| compound | symmetry | case | theory | remark | a_iso(²⁷Al) [MHz] | axial part b of the aluminum-27 hyperfine interaction (A∥ = A_iso + 2b) [MHz] |
|---|---|---|---|---|---|---|
| alpha-Al2O3 | R-3c, rhombohedral | hydrogen interstitial defect next to magnesium at the aluminum position, charge +1, spin 1/2, about C1 symmetry, nucleus: Al with 6 O at 1.85 to 1.95 Å, 1.92 Å from the atom with the most spin | DD-PBE0 on HSE06 geometries | this charge is never the stable one; the isotropic part lacks core polarization | -17.1 | 1.08 |
| wurtzite AlN | P63mc | interstitial H, charge 0, spin 1/2, about C3v symmetry, nucleus: Al with 4 N at 1.89 Å, 3.8 Å from the atom with the most spin, mean of 3 alike | HSE06 hybrid DFT | this charge is never the stable one; the isotropic part lacks core polarization | 3.01 | 0.58 |